Simulation summary

Formula & Space group & Theory & Result \\
\hline
tetragonal Co$_2$RuGaC & P4/mmm & DFT-r2SCAN & ω$_p$ 2.48 eV; √⟨v_F²⟩ 2.87 ×10⁵ m/s; ρλ 24.4 ×10⁻¹⁶ Ω m²; smallest intraband plasma frequency 2.10 eV; maximum plasma energy ħω_p 2.65 eV; product of resistivity and electron mean free path along the most favourable axis 21.0 ×10⁻¹⁶ Ω m² \\
Cu14ZnGe & Amm2 & DFT-r2SCAN & ω$_p$ 6.47 eV; √⟨v_F²⟩ 7.86 ×10⁵ m/s; ρλ 10.0 ×10⁻¹⁶ Ω m²; smallest intraband plasma frequency 6.14 eV; maximum plasma energy ħω_p 6.94 eV; product of resistivity and electron mean free path along the most favourable axis 9.02 ×10⁻¹⁶ Ω m² \\
rhombohedral Sc$_4$IrPd$_2$Ag & R-3m & DFT-r2SCAN & ω$_p$ 4.74 eV; √⟨v_F²⟩ 5.55 ×10⁵ m/s; ρλ 12.9 ×10⁻¹⁶ Ω m²; smallest intraband plasma frequency 4.61 eV; maximum plasma energy ħω_p 4.80 eV; product of resistivity and electron mean free path along the most favourable axis 12.6 ×10⁻¹⁶ Ω m² \\
orthorhombic Sc$_2$Pt$_3$ & Fdd2 & DFT-r2SCAN & ω$_p$ 2.54 eV; √⟨v_F²⟩ 3.34 ×10⁵ m/s; ρλ 27.1 ×10⁻¹⁶ Ω m²; smallest intraband plasma frequency 2.42 eV; maximum plasma energy ħω_p 2.75 eV; product of resistivity and electron mean free path along the most favourable axis 23.1 ×10⁻¹⁶ Ω m² \\
LaFeNi & Imma & DFT-r2SCAN & ω$_p$ 2.28 eV; √⟨v_F²⟩ 2.15 ×10⁵ m/s; ρλ 21.7 ×10⁻¹⁶ Ω m²; smallest intraband plasma frequency 1.88 eV; maximum plasma energy ħω_p 2.67 eV; product of resistivity and electron mean free path along the most favourable axis 15.8 ×10⁻¹⁶ Ω m² \\
monoclinic TiNb$_5$C$_6$ & C2/m & DFT-r2SCAN & ω$_p$ 6.20 eV; √⟨v_F²⟩ 6.98 ×10⁵ m/s; ρλ 9.23 ×10⁻¹⁶ Ω m²; smallest intraband plasma frequency 5.81 eV; maximum plasma energy ħω_p 6.40 eV; product of resistivity and electron mean free path along the most favourable axis 8.69 ×10⁻¹⁶ Ω m² \\
Sr3CaPd2 & C2/m & r2SCAN+rVV10 & ω$_p$ 2.38 eV; √⟨v_F²⟩ 4.25 ×10⁵ m/s; ρλ 39.3 ×10⁻¹⁶ Ω m²; smallest intraband plasma frequency 2.18 eV; maximum plasma energy ħω_p 2.59 eV; product of resistivity and electron mean free path along the most favourable axis 34.0 ×10⁻¹⁶ Ω m² \\
tetragonal Ca$_2$Ir$_4$SnGe$_3$ & P-4m2 & DFT-r2SCAN & ω$_p$ 3.70 eV; √⟨v_F²⟩ 5.01 ×10⁵ m/s; ρλ 19.2 ×10⁻¹⁶ Ω m²; smallest intraband plasma frequency 2.13 eV; maximum plasma energy ħω_p 4.27 eV; product of resistivity and electron mean free path along the most favourable axis 14.6 ×10⁻¹⁶ Ω m² \\
monoclinic Mn$_2$VTe$_4$ & C2/m & DFT-r2SCAN & ω$_p$ 2.12 eV; √⟨v_F²⟩ 3.38 ×10⁵ m/s; ρλ 40.3 ×10⁻¹⁶ Ω m²; smallest intraband plasma frequency 1.72 eV; maximum plasma energy ħω_p 2.34 eV; product of resistivity and electron mean free path along the most favourable axis 33.0 ×10⁻¹⁶ Ω m² \\
rhombohedral Ta$_3$Nb$_3$Rh$_2$ & R32 & DFT-r2SCAN & ω$_p$ 3.71 eV; √⟨v_F²⟩ 4.51 ×10⁵ m/s; ρλ 16.6 ×10⁻¹⁶ Ω m² \\
monoclinic Ni$_8$BP$_2$ & C2/m & DFT-r2SCAN & ω$_p$ 3.86 eV; √⟨v_F²⟩ 3.68 ×10⁵ m/s; ρλ 13.1 ×10⁻¹⁶ Ω m²; smallest intraband plasma frequency 3.05 eV; maximum plasma energy ħω_p 4.72 eV; product of resistivity and electron mean free path along the most favourable axis 9.82 ×10⁻¹⁶ Ω m² \\
Nb4GaB & P4/mcc & DFT-r2SCAN & ω$_p$ 3.48 eV; √⟨v_F²⟩ 3.32 ×10⁵ m/s; ρλ 14.5 ×10⁻¹⁶ Ω m²; smallest intraband plasma frequency 3.03 eV; maximum plasma energy ħω_p 4.22 eV; product of resistivity and electron mean free path along the most favourable axis 10.1 ×10⁻¹⁶ Ω m² \\